{"formula": "NiRh₂Cu", "sg": "I4̄m2", "xc": "DFT-r2SCAN", "formation energy from the elements [eV/atom]": 0.05}
{"formula": "LiAg2CuBr4", "sg": "Pmn21", "xc": "r2SCAN+rVV10", "calculated direct gap Eg^dir [eV]": 1.43}
{"formula": "Sr2La2CoW2O12", "sg": "R-3m", "xc": "r2SCAN+U", "effective mass of conduction electrons within the a–b plane [m_0]": 1.3, "me* along c [m_0]": 3.3}
{"formula": "Ag2Ga3Al4", "sg": "C2/m", "xc": "DFT-r2SCAN", "400–700 nm absorption cross section per volume of a sphere in water in the small-particle limit [μm²/μm³]": 5.3, "700–1350 nm absorption cross section per volume of a sphere in water in the small-particle limit [μm²/μm³]": 1.2}
{"formula": "Li₄Sm₃DyTe₈", "sg": "R3̄m", "xc": "r2SCAN+rVV10", "minimum Li–Te interatomic distance [Å]": 3.03, "minimum Dy–Te interatomic distance [Å]": 3.08, "minimum Sm–Te interatomic distance [Å]": 3.12}
{"formula": "Ca₃HfTa₃N₈", "sg": "R3̄m", "xc": "DFT-r2SCAN", "average volume of calcium atoms by Bader partitioning [Å³]": 11.8, "average volume of hafnium atoms by Bader partitioning [Å³]": 10.1, "average volume of tantalum atoms by Bader partitioning [Å³]": 10.2, "average volume of nitrogen atoms by Bader partitioning [Å³]": 14.6}
{"formula": "Pu3MgAu4", "sg": "Pmmm", "xc": "DFT-r2SCAN", "average volume per atom [Å³ per atom]": 22.2}
{"formula": "Rb10Au4Se", "sg": "R-3m", "xc": "DFT-r2SCAN", "Drude plasma energy ħΩ_p [eV]": 1.35, "Fermi velocity vF (rms) [×10⁵ m/s]": 2.33, "bulk resistivity × electron mean free path [×10⁻¹⁶ Ω m²]": 67.8, "smallest intraband plasma frequency [eV]": 0.85, "highest plasma frequency ωp in any direction [eV]": 1.54, "ρ0λ along the best axis [×10⁻¹⁶ Ω m²]": 52.5}
{"formula": "Ba₂CaPt₇B₂", "sg": "R3̄m", "xc": "DFT-r2SCAN", "width of the hyperbolic frequency range [eV]": 0.00, "average interband ε₂ between 800 and 2500 nm": 39}
{"formula": "BaReF₈", "sg": "P4/nmm", "xc": "DFT-r2SCAN", "Ba-site Vzz [×10²¹ V/m²]": 8.26, "η of the EFG at Ba": 0.00, "magnitude of the Ba quadrupole coupling constant [MHz]": 47.1, "highest-frequency Ba NQR line [MHz]": 23.6, "Re-site Vzz [×10²¹ V/m²]": -19.5, "η of the EFG at Re": 0.00}
{"formula": "Zr₈CuAl₂", "sg": "P4/mmm", "xc": "DFT-r2SCAN", "CIE L*": 81, "CIELAB a* (+ red, − green)": -3, "colour coordinate b*": 4, "CIELAB chroma C*": 5}
{"formula": "TlSCN", "sg": "Pbcm", "xc": "DFT-HSE06", "calculated direct gap Eg^dir [eV]": 3.06, "calculated Eg^SOC [eV]": 2.44, "calculated min. direct gap (incl. SOC) [eV]": 2.82}
{"formula": "Cs₃InPu₂Br₉", "sg": "C2/m", "xc": "r2SCAN+rVV10", "μ0M [T]": 0.21, "DOS spin polarization at EF [%]": 100}
{"formula": "NbVGaC", "sg": "P3̄m1", "xc": "DFT-r2SCAN", "Drude plasma energy ħΩ_p [eV]": 3.76, "Fermi velocity vF (rms) [×10⁵ m/s]": 3.43, "bulk resistivity × electron mean free path [×10⁻¹⁶ Ω m²]": 14.2, "smallest intraband plasma frequency [eV]": 2.16, "highest plasma frequency ωp in any direction [eV]": 4.34, "ρ0λ along the best axis [×10⁻¹⁶ Ω m²]": 11.1}
{"formula": "AgAu₇In₂Bi₂", "sg": "C2/m", "xc": "DFT-r2SCAN", "width of the hyperbolic frequency range [eV]": 0.00, "average interband ε₂ between 800 and 2500 nm": 65}
{"formula": "SrCu₂In", "sg": "R3̄m", "xc": "DFT-r2SCAN", "magnitude of the Cu quadrupole coupling constant [MHz]": 31.1, "highest-frequency Cu NQR line [MHz]": 15.5, "In-site Vzz [×10²¹ V/m²]": 15.0, "η of the EFG at In": 0.00, "magnitude of the In quadrupole coupling constant [MHz]": 281, "highest-frequency In NQR line [MHz]": 46.8}